When an O atom (of a hydroxyl; neighbours Ga at 1.93 Å (which has 4 O), Ga at 1.95 Å (5 O); H at 0.978 Å; 0.98 Å from the defect) at interstitial H (charge +1; as a hydroxyl; nearest metals Ga at 2.4 Å, Ga at 2.5 Å, Zn at 2.7 Å, Ga at 3.0 Å and Ga at 3.1 Å) in InGaZnO4 in the amorphous state is calculated with LAK ΔSCF on r2SCAN geometries (remark: a learned potential made the glass; without the cell's charged background, about 0.2 eV higher per unit of positive charge), the O 1s BE shift vs. mean O BE of the defect-free film is 2.44 eV.